tungsten interstitial in amorphous Mo₂C, optimized from starting points in the largest free-volume pockets, avg. over sites by PBEsol on r2SCAN geometries (remark: not checked against measurements; a learned potential made the glass) → heat of solution relative to bulk W 1.23 eV
germanium impurity at the CSL Σ3 (111)[1-10] symmetric tilt boundary in face-centred cubic rhodium, solute at its minimum-energy site, area per solute 0.75 nm² by DFT (r2SCAN) → solute-to-nearest-Rh distance for the Ge solute 2.67 Å, Bader charge of the germanium solute 0.48 e, Voronoi atomic volume of segregated Ge 13.6 Å^3
Al₇BN₈ [Cm], Taᵢ center, alloy with an ordered atomic arrangement by hybrid DFT (HSE06) (remark: a lower state may be missing; the guest may have taken a host atom's site; spin-orbit coupling matters here, and is left out; less sure for a partly filled d or f shell; the host's gap may be too narrow; this method missed its lab check) → (3+/2+) defect level above the top of the valence band 2.57 eV, (3+/2+) defect level below the bottom of the conduction band 2.47 eV, (2+/0) defect level above the top of the valence band 2.92 eV, (2+/0) defect level below the bottom of the conduction band 2.12 eV
amorphous In-Zn oxide (In:Zn = 1:5), O atom (bonded to 1 In and 3 Zn; 3.36 Å from the defect) at an O vacancy holding two H (charge +2; as one H on metal and a hydroxyl; the missing O was bonded to 2 In and 2 Zn; nearest metals Zn at 1.9 Å, Zn at 1.9 Å, In at 2.6 Å, In at 2.9 Å and Zn at 3.3 Å) by HSE06 on r2SCAN geometries (remark: such values missed their lab check; a learned potential made the glass) → ¹⁷O C_Q -2.11 MHz
clean Cr₂O₃(01-12) surface, top Cr atom (originally bonded to 5 O) carrying 3 CH3COO (the surface has 3 H on its O atoms), periodic surface cell, 1.32 nm² in area by r2SCAN+rVV10 (remark: a state may be metastable) → q_Bader(Cr) 1.87 e, Σq_Bader over the ligands -2.08 e, outward shift of the Cr atom 1.16 Å, bond length from the Cr atom to its nearest bonded surface atom 1.89 Å, number of surface atoms still bonded to the Cr atom 3
monoclinic hafnium dioxide [P2₁/c], V_O-Mg_Hf pair, O site type: 3 × Hf at mean 2.08 Å, spin polarization 1 μB at q = -1 and 0 μB at q = -2, metastable minimum used for q = -2 by DFT (r2SCAN) (remark: this method missed its lab check) → (1-/2-) defect level above the top of the valence band 4.33 eV, (1-/2-) defect level below the bottom of the conduction band 0.25 eV
amorphous indium gallium zinc oxide with an atomic ratio of In:Ga:Zn = 2:1:2, H atom (of a hydroxyl; nearest O at 0.975 and 2.15 Å; its O has Ga at 1.86 Å (which has 4 O), Zn at 2.00 Å (4 O)) at interstitial H (charge +1; as a hydroxyl; nearest metals Ga at 2.4 Å, Zn at 2.4 Å, Ga at 2.9 Å, Zn at 3.0 Å and In at 3.3 Å) by DFT (r2SCAN) (remark: such values missed their lab check, which had only other elements; a learned potential made the glass) → quadrupolar coupling C_Q(²H) 0.269 MHz, quadrupolar asymmetry parameter η_Q 0.07
ZB gallium(III) arsenide, Nᵢ center, charge +1, Cs symmetry, local vibrational mode: the highest of 3, mainly a stretch of Ga-N by DFT (r2SCAN) (remark: the structure may be metastable in r2SCAN) → harmonic vibrational frequency 695 cm^-1, ω_harm (64-site cell, 1 k-point) 689 cm^-1, harmonic frequency ω with nitrogen-15 substituted for the defect's nitrogen-14 atom 674 cm^-1
amorphous indium gallium zinc oxide with an atomic ratio of In:Ga:Zn = 2:1:3, Zn atom (bonded to 4 O at 1.88 to 2.09 Å), quenched sample no. 7, free of defects by r2SCAN with semicore states (remark: such values missed their lab check; a learned potential made the glass; the sign means little, as η is near 1) → ⁶⁷Zn quadrupole coupling constant (C_Q) -23.9 MHz
Bi at an Ta site in a-TaN, mean across local environments, one per site by RPBE on r2SCAN geometries (remark: not checked against measurements; a learned potential made the glass; some hops differ from the host atom's; only 1 site gave a value; sites were chosen for an easy hop of the host's atom) → defect-pair binding energy with a neighbouring V_Ta (positive: attractive, negative: repulsive) 0.87 eV
β-Si3N4 [P63/m], interstitial Ir, charge -2, spin 1/2, about C3h symmetry, nucleus: N with 3 Si at 1.71 to 1.78 Å, 2.98 Å from the atom with the most spin, mean of 6 alike by r2SCAN on HSE06 geometries (remark: this charge is never the stable one) → e²Qq/h (¹⁴N) -2.12 MHz, ∫(ρ↑ − ρ↓) dV over the atom's Voronoi cell 0.038 electrons
InGaZnO4 (R3m) with Hf on 4% of the In sites (4.9×10²⁰ cm⁻³), crystal with Ga and Zn in separate layers, periodic array of neutral dopants, at the undoped r2SCAN lattice, site symmetry 3m, no spin-orbit coupling by TASK on r2SCAN geometries (remark: the same calculation in HSE06 missed its lab check; another form is close in energy, and other methods may prefer it) → theoretical energy gap change due to doping, between the band edges of host character 0.001 eV
Al₀.₆₇Sc₀.₃₃N:Zn,Hf (8.33 and 8.33 cat%, respectively), layered hexagonal structure with the layers fixed flat, zero stress, one Al₂₄Sc₁₆Hf₄Zn₄N₄₈ special quasirandom structure (SQS) by DFT (r2SCAN) (remark: not checked against measurements) → cell parameter a 3.482 Å, cell length c 4.381 Å
gas-phase dissociation VEt3(OH) → VEt2(OH) + C2H5 by ωB97M-V//ωB97X-D3(BJ) (remark: not checked against measurements) → 0 K bond dissociation energy 1.92 eV
Bi_2 cluster on 1L-MoSe₂, most stable configuration found, no reaction with the surface by r2SCAN+rVV10 (remark: this method missed its lab check) → per-atom dissociation energy of the supported cluster into isolated adatoms 1.01 eV, single-atom removal energy, referenced to an isolated adatom on the surface 2.01 eV, per-atom atomization energy of the supported cluster, to free atoms and the bare surface 1.34 eV
the reaction MoHCp(CO)3* → MoH(cyclo[CCHCHCHCH])(CO)3* + H* on Mo(110) precovered with 1.7 (Cp) per nm², 1.75 nm² cell by r2SCAN+rVV10//rev-vdW-DF2 (remark: the same calculation in rev-vdW-DF2 missed its lab check on clean surfaces' barriers; the barrier may be too high, as the path starts above the reactants' lowest state) → E_TS relative to the gas-phase reactant -4.29 eV
Ti-substituted Pca2₁ HfO₂, 6.25% of cation sites, film orientation (111), biaxial strain -2%, one Hf₃₀Ti₂O₆₄ SQS, switching path: uniform, via Pbcm, oxygen through the cation planes by DFT (r2SCAN) (remark: not checked against measurements) → energy barrier to polarisation reversal, ΔE_b 147.1 meV per formula unit, E_reversed − E_initial (dopants fixed in place) -3.8 meV per formula unit, P_sp (half the switching charge along c) 68.1 μC/cm²
gaseous SiMe(NHMe), name: methyl(methylamido)silicon by binary-encounter-Bethe (BEB) theory on Hartree-Fock orbitals with an ωB97M-V threshold (remark: this method missed its lab check) → maximum total electron ionization cross section σ_max 11.7 Å²
reaction NiCpN* → NiN* + (Cp)* on Al-terminated Ni2Al3(10-11) by r2SCAN+rVV10//rev-vdW-DF2 (remark: the same calculation in rev-vdW-DF2 missed its lab check; the surface itself rearranges; only an estimate, as no saddle converged; further bonds break past the saddle) → activation energy (E_a) relative to the adsorbed reactant state 1.01 eV
gaseous Ir(OAc)2, name: bis(acetato)iridium by binary-encounter-Bethe (BEB) theory on G0W0 levels//ωB97X-D3(BJ) (remark: not checked against measurements) → electron collisional ionisation rate coefficient in a Maxwellian plasma with kT_e = 2 eV 8.2e-16 m³/s, electron collisional ionisation rate coefficient in a Maxwellian plasma with kT_e = 3 eV 5.5e-15 m³/s, electron collisional ionisation rate coefficient in a Maxwellian plasma with kT_e = 5 eV 3.1e-14 m³/s, electron collisional ionisation rate coefficient in a Maxwellian plasma with kT_e = 10 eV 1.6e-13 m³/s
the gas-phase ligand exchange WO2Cl2 + GeH4 → WH(O)2Cl + GeH3Cl by transition-state theory with Eckart tunneling on ωB97M-V//ωB97X-D3(BJ) (remark: not checked against measurements) → high-pressure-limit log₁₀(reaction efficiency per collision) at 100 °C -20.7, high-pressure-limit log₁₀(reaction efficiency per collision) at 200 °C -17.2, high-pressure-limit log₁₀(reaction efficiency per collision) at 300 °C -14.9, high-pressure-limit log₁₀(reaction efficiency per collision) at 400 °C -13.2
clean (111) surface of bixbyite In₂O₃, ligand transfer O* + POCl3 → O-POCl2* + Cl*, which hands Cl to a top In atom (originally bonded to 5 O), periodic surface cell, 1.78 nm² in area by r2SCAN+rVV10 (remark: not checked against measurements; the ligand ends on another atom) → E_TS − E_IS 0.31 eV, ΔE_TS (relative to the separated reactants) -0.79 eV, E_b,rev 2.37 eV, overall energy barrier (largest energy rise from any state to any later state) 0.31 eV
splitting of CH₂C(CH)CH* into CH₂CCH* + CH* on the mixed aluminum/ruthenium-terminated RuAl(110) surface by rev-vdW-DF2 (remark: not checked against measurements) → ΔE_rxn (species adsorbed separately) -0.74 eV
α-cristobalite SiO₂(101) surface with 4.9 single silanols/nm², etch step (*CH2)SiF(CH3)2 + HCl(g) → *CH3 + SiClF(CH3)2(g) (HCl breaking the last Si-C back bond), simulation box with 1.63 nm² in-plane area by transition-state theory on r2SCAN+rVV10 (remark: this method missed its lab check on barriers) → log10(r/s⁻¹) for barrier crossing per vacant site from the gas at 1 Torr and 25 °C -20.3, log10(r/s⁻¹) for barrier crossing per vacant site from the gas at 1 Torr and 250 °C -10.6, log10(r/s⁻¹) for barrier crossing per vacant site from the gas at 1 Torr and 600 °C -5.3, log₁₀ of the surface reaction rate constant k (s⁻¹) from the adsorbed state at 25 °C -16.6, log₁₀ of the surface reaction rate constant k (s⁻¹) from the adsorbed state at 250 °C -4.3, log₁₀ of the surface reaction rate constant k (s⁻¹) from the adsorbed state at 600 °C 2.3
NiCl₂* → NiCl* + Cl* on H-precovered Al/Ni-terminated NiAl(110) (12.8 H/nm²), slab area 0.94 × 10⁻¹⁴ cm² per cell by harmonic transition-state theory on rev-vdW-DF2 (remark: this method missed its lab check on clean surfaces' barriers; the barrier may be too high, as the path starts above the reactants' lowest state; the saddle has no imaginary mode on a rigid slab; the layer rearranges into a higher form than its reference, and a lower one may exist) → common logarithm of the rate constant of the back reaction in s⁻¹ per site, at 300 °C and unit coverages 7.6, log10(reaction probability per collision from the gas) at 300 °C, site blocking by the layer ignored 0.0
AuAl₂ (purple gold) [Fm-3m], Hf_Al center by optB86b-vdW on r2SCAN geometries (remark: not checked against measurements) → dissolution energy of Hf with elemental bulk Hf and Al as reference states 0.75 eV
rearranged form of fluorinated wurtzite ZnO(10-10), with F, recoil ejection of O from the surface, recoil of an O lying 1.73 Å below the topmost atom (3 O-Zn bonds to the surface) at 25° to the outward normal, random open azimuth, 1.34 nm² supercell at 0 K by PBEsol on r2SCAN geometries (remark: not checked against measurements) → unrelaxed removal energy of neutral O (all atoms fixed) 6.89 eV
bare Cu(110), Cl atom (in ClMoO2; bonded to Mo, and to Cu of the surface) of the adsorbed product of the step MoO2Cl2 → MoO2Cl* + Cl*, coverage 0.93 per nm² by RPBE ΔSCF on r2SCAN+rVV10 geometries (remark: its lab check passed, but had no case like this; not fully relaxed in its magnetic state; the product may have lower forms) → E_B(Cl 2p3/2) (E_F = 0, calibrated to one experimental line) 199.01 eV
added argon atom in amorphous TaN, mean of the model structures by DFT (r2SCAN) (remark: not checked against measurements; a saddle's energy may be too low, if the glass itself settled; leaves out a cell with no converged saddle; a learned potential made the glass) → zero-point correction to the activation energy of permeation (from Ar gas) 0.04 eV, ZPE correction to the diffusion activation energy 0.00 eV
Pb-doped β-Ga₂O₃ (C2/m, 1.67% of Ga sites substituted, 6.3×10²⁰ cm⁻³), r2SCAN cell dimensions of the dopant-free crystal, periodic neutral dopants on 6-coordinate sites with O ligands, local point group m, spin-orbit effects excluded by DFT (r2SCAN) (remark: not checked against measurements; another form is close in energy, and other methods may prefer it) → theoretical mean energy of the minority-spin Pb s level in the gap (above the valence band edge) 2.74 eV, theoretical bottom of the minority-spin Pb s level in the gap (above the valence band edge) 2.50 eV, theoretical top of the minority-spin Pb s level in the gap (above the valence band edge) 2.79 eV, filling of the minority-spin Pb s level in the gap 0.0 %, share on Pb of the minority-spin Pb s level in the gap 35 %
Al-terminated θ-CuAl2(110) / 7 atomic planes of Ti-terminated rock-salt TiN(111) / Al-terminated θ-CuAl2(110) junction, bottom-up layer order, 7:19:7 surface meshes in the common cell, largest strain 1.8%, in-plane misorientation of close-packed rows 10° between layers 1 and 2 and 10° between layers 2 and 3 by PBEsol + Landauer transport (remark: the same calculation in r2SCAN missed its lab check on sharp joins of pure metals; an idealized interface; a lead's crystal is distorted beside the interface; may not be converged) → area-specific resistance 4.57 fΩ m²
diffusion of the interstitial C along the coincidence interface of Si-terminated NiSi2(111) with Ti-terminated TiN(111), 7:12 supercell match, relative rotation 10.9°, with the strain (-2.8% and -2.8%) applied to TiN by RPBE (remark: the same calculation in r2SCAN missed its lab check; an idealized interface) → migration barrier along [-101] 0.87 eV, migration barrier along [1-21] 0.87 eV, lowest-direction migration energy relative to bulk 0.42 eV, migration barrier in the easiest direction minus the bulk's, plus the segregation energy -1.74 eV